At the r2SCAN+rVV10 level, La₂Pt₂SiGe (space group Pmm2, No. 25) (SL with (m, n) = (2, 2)) (remark: doubtful: it includes the strain energy of another functional's geometry) shows a formation energy of -1.24 eV per atom.
According to PET-OMat-S (machine-learned potential), GaAlBiSb (space group P3m1) (1 + 1 superlattice) has a formation energy of -0.01 eV per atom.